First-principles data

the product complex of the gas-phase ligand exchange InF3 + SiCl4 → InClF2 + SiCl3F, singlet
functional: ωB97X-D3(BJ)
entropy with respect to the infinitely separated reactants (298 K, 1 bar): -133.8 J/(mol K)
sum of Hirshfeld charges on the atoms of the first reactant: -0.08 e

dehydrated a-SiO$_{2}$ (strained, exposed Si sites, 1.4 free OH nm⁻²), C atom (in C8H11O2Si; bonded to H and 2 C; one of 5 alike) of reacted SiPh(OMe)3 (split into C8H11O2Si (on O) and CH3O (on Si)), surface coverage 0.69 nm⁻²
functional: r2SCAN ΔSCF on r2SCAN+rVV10 geometries
remark: not checked against measurements; one small patch, and a learned potential made the glass; the surface is metastable, as it has a lower form; other products may be lower
core-level C 1s binding-energy shift (relative to C bonded to H and 2 C in gaseous SiPh(OMe)3, a mean over 5 such atoms): -0.61 eV
initial-state part of the C 1s shift (relative to C bonded to H and 2 C in gaseous SiPh(OMe)3, a mean over 5 such atoms): -0.07 eV
final-state (screening) part of the C 1s shift (relative to C bonded to H and 2 C in gaseous SiPh(OMe)3, a mean over 5 such atoms): -0.54 eV

h-BN [P63/mmc], B on N's site next to interstitial H, at the measured lattice, charge 0, Cs symmetry, atom: the defect's H, with 2 B as neighbours
functional: r²SCAN
Einstein frequency along the stiffest axis (all other atoms fixed): 2267 1/cm
ν̃_E (intermediate-stiffness axis, all other atoms fixed): 1404 1/cm
Einstein wavenumber along the softest principal axis (all other atoms fixed): 755 1/cm

gaseous TaEtCl3, name: trichloro(ethyl)tantalum
functional: CCSD(T)//ωB97X-D3(BJ)
remark: not checked against measurements; a ground state's spin is unsure
adiabatic electron affinity E$_{ea}$: 1.37 eV
VDE of the anion: 1.75 eV